Calculated properties

- Ba2PtF6 (space group I4/mmm): MACE-MPA-0 (machine-learned potential) softest optical mode frequency at q = 0 (negative if unstable) -36.95 cm-1
- potassium hexafluoroantimonate (space group No. 148): HISS softest optical mode frequency at q = 0 (negative if unstable) 49.38 cm-1
- Co4CuIn5 (space group P4/mmm): PET-OMat-S (machine-learned potential) softest optical mode frequency at q = 0 (negative if unstable) 48.11 cm-1
- Mn14RuCo (space group P4/mmm): MACE-MPA-0 (machine-learned potential) softest optical mode frequency at q = 0 (negative if unstable) -31.13 cm-1
- UIr3B2 (space group P6/mmm), +1.5% uniaxial strain along [0001], other dimensions held: DFT (r2SCAN) (remark: doubtful) softest optical mode frequency at q = 0 (negative if unstable) 55.40 cm-1
- H$_{4}$SnNI$_{3}$ (space group No. 146): MACE-MPA-0 (machine-learned potential) softest optical mode frequency at q = 0 (negative if unstable) 34.24 cm-1
- rock salt indium nitride (space group No. 225), (001) biaxial strain, ε = -0.8%: SevenNet-l3i5 (machine-learned potential) softest optical mode frequency at q = 0 (negative if unstable) 225.1 cm-1
- Cs$_{2}$SeI$_{6}$ (space group No. 225): r2SCAN+D3(BJ)-ATM softest optical mode frequency at q = 0 (negative if unstable) 23.39 cm-1, extraordinary minus ordinary refractive index 0.000
- ordered Rb$_{0.5}$K$_{0.5}$Br$_{0.5}$I$_{0.5}$ (space group No. 123), (110) biaxial strain, ε = +1.6%: DFT-PBEsol softest optical mode frequency at q = 0 (negative if unstable) 24.88 cm-1, average ε$_{∞}$ 2.708, mean long-wavelength refractive index 1.645
- Hg3SnSeTe3 (space group R3m): MACE-MPA-0 (machine-learned potential) softest optical mode frequency at q = 0 (negative if unstable) -31.68 cm-1
- Pu (space group Fddd), +3.6% biaxial strain in the (010) plane: LDA+SOC (remark: doubtful: it relaxed to a cell whose proportions differ from the given one's by over 8%) softest optical mode frequency at q = 0 (negative if unstable) 140.0 cm-1
- Ti3Mo5 (space group P4/mmm): DFT-PBEsol softest optical mode frequency at q = 0 (negative if unstable) 56.90 cm-1